{"compound": "Fe₂MnNi", "space_group": "P4/mmm, No. 123", "system": "uniaxial [001] strain of +2%", "method": "LDA", "remark": "doubtful", "D(E) averaged from about 0.2 eV below to about 0.2 eV above E_F [states/eV per atom]": 1.314, "mean Fermi speed [10⁵ m/s]": 2.821, "spin polarization P close to the Fermi level [%]": -1.89, "largest single-site spin moment (m_max) [Bohr magnetons]": 1.278, "E_strained − E_unstrained [meV/atom]": 2.813, "uniaxial stress σ (positive in tension) [GPa]": 4.625}
{"compound": "HfSTe", "space_group": "P3m1", "method": "rVV10", "unit cell dimension a [Å]": 3.830, "c lattice constant [Å]": 6.369, "volumetric mass density [g/cc]": 6.939, "⟨d_NN⟩ [Å]": 2.686}